Calculated properties

1. Fe3Pt6Mn2Ni in C2/m: HSE12s (remark: not the ground state) magnetic moment 1.89 μB/atom
2. ErHCl in R3̄m, #166, nanosheet, 2L: r2SCAN+D3(BJ) magnetic moment 0.95 μB/atom
3. NiMn₅Pd₂Pt₄Fe₄ in P2/m, #10: HSE (remark: not the ground state) magnetic moment 2.28 μB/atom
4. ordered TiTa₀.₅Nb₁.₅Mn₃ in I4mm, #107: GAM (remark: doubtful) magnetic moment 0.12 μB/atom